We ran GGA-PBEsol on MoSi2 (I4/mmm) (C11b structure, in tension along [110], other stresses relaxed) (remark: past the first instability in r2SCAN) and found that its true stress at 27.5% tensile strain is 40.4 GPa.
When calcium fluoride (Fm3̄m) (C1 (fluorite) structure, fully relaxed tensile deformation in the [100] direction) is calculated with GGA-PBEsol (remark: past the first instability in r2SCAN), the true stress at 42.5% tensile strain is 39.0 GPa, the true stress at 45% tensile strain is 39.5 GPa, the true stress at 47.5% tensile strain is 39.8 GPa, the true stress at 50% tensile strain is 40.0 GPa, the true stress at 52.5% tensile strain is 39.9 GPa and the true stress at 55% tensile strain is 39.8 GPa.
When an ordered alloy with Sb on 1 of 16 Si sites in Si (Fd-3m) (neutral Si15Sb cell of symmetry F-43m, in tension along [111], other stresses relaxed) is calculated with RPBE, the true stress at 1% tensile strain is 1.26 GPa, the true stress at 2.5% tensile strain is 3.16 GPa, the true stress at 5% tensile strain is 6.32 GPa, the true stress at 7.5% tensile strain is 9.40 GPa, the true stress at 10% tensile strain is 11.9 GPa and the true stress at 12.5% tensile strain is 13.4 GPa.
We ran RPBE on aluminum arsenide (F4̄3m) (under [111] uniaxial tensile stress) and found that its true stress at 1% tensile strain is 1.19 GPa, its true stress at 2.5% tensile strain is 2.92 GPa, its true stress at 5% tensile strain is 5.63 GPa, its true stress at 7.5% tensile strain is 8.01 GPa, its true stress at 10% tensile strain is 9.96 GPa and its true stress at 12.5% tensile strain is 11.3 GPa.
We ran RPBE on carbon (Fd3̄m) (constant hydrostatic P = 8 GPa, tension ∥ [100], other σij relaxed, σ and ε referenced to the state under P alone) and found that its true stress at 30% tensile strain is 202.6 GPa, its true stress at 32.5% tensile strain is 207.9 GPa, its true stress at 35% tensile strain is 211.5 GPa, its true stress at 37.5% tensile strain is 213.0 GPa, its true stress at 40% tensile strain is 211.3 GPa and its true stress at 42.5% tensile strain is 208.3 GPa.
We ran r²SCAN on an ordered alloy with In on 1 of 2 Ga sites in GaN (P63mc) (wurtzite structure, neutral GaInN2 cell of symmetry P3m1, In fills whole (0001) planes, in tension along [0001], other stresses relaxed) and found that its true stress at 1% tensile strain is 2.69 GPa, its true stress at 2.5% tensile strain is 6.83 GPa, its true stress at 5% tensile strain is 13.6 GPa, its true stress at 7.5% tensile strain is 19.8 GPa, its true stress at 10% tensile strain is 25.0 GPa and its true stress at 12.5% tensile strain is 28.7 GPa.
When TaN (Fm-3m) (in tension along [111], other stresses relaxed) is calculated with RPBE (remark: in r2SCAN the structure is unstable, or nearly so, even before it's strained), the true stress at 1% tensile strain is 1.28 GPa, the true stress at 2.5% tensile strain is 3.23 GPa, the true stress at 5% tensile strain is 6.77 GPa, the true stress at 7.5% tensile strain is 10.0 GPa, the true stress at 10% tensile strain is 12.3 GPa and the true stress at 12.5% tensile strain is 14.3 GPa.
When silica (P3₁21) (low-quartz structure, tension ∥ [21̄1̄0], all other σij = 0) is calculated with r²SCAN (remark: past the first instability in r2SCAN), the true stress at 35% tensile strain is 47.5 GPa and the true stress at 36.2% tensile strain is 48.8 GPa.
When molybdenum (Im3̄m) (under [110] uniaxial tensile stress) is calculated with GGA-PBEsol, the true stress at 1% tensile strain is 3.02 GPa, the true stress at 2.5% tensile strain is 7.36 GPa, the true stress at 5% tensile strain is 14.2 GPa, the true stress at 7.5% tensile strain is 20.3 GPa, the true stress at 10% tensile strain is 25.3 GPa and the true stress at 12.5% tensile strain is 29.4 GPa.
When Ta (Im-3m) (in uniaxial strain normal to (110), lateral lattice held) is calculated with GGA-PBEsol, the true stress at 1.2% tensile strain is 3.51 GPa, the true stress at 3% tensile strain is 8.30 GPa and the true stress at 6% tensile strain is 15.2 GPa.
We ran RPBE on tungsten disilicide (I4/mmm) (C11b structure, [100] tension at a constant hydrostatic pressure of 4 GPa, other stress components relaxed, stress and strain relative to the hydrostatic state) and found that its true stress at 1% tensile strain is 3.84 GPa, its true stress at 2.5% tensile strain is 9.17 GPa, its true stress at 5% tensile strain is 17.1 GPa, its true stress at 7.5% tensile strain is 23.9 GPa, its true stress at 10% tensile strain is 29.6 GPa and its true stress at 12.5% tensile strain is 34.2 GPa.
We ran r²SCAN on germanium (Fd3̄m) (constant hydrostatic P = 8 GPa, tension ∥ [100], other σij relaxed, σ and ε referenced to the state under P alone) and found that its true stress at 1% tensile strain is 1.18 GPa, its true stress at 2.5% tensile strain is 2.99 GPa, its true stress at 5% tensile strain is 6.06 GPa, its true stress at 7.5% tensile strain is 9.28 GPa, its true stress at 10% tensile strain is 12.3 GPa and its true stress at 12.5% tensile strain is 15.2 GPa.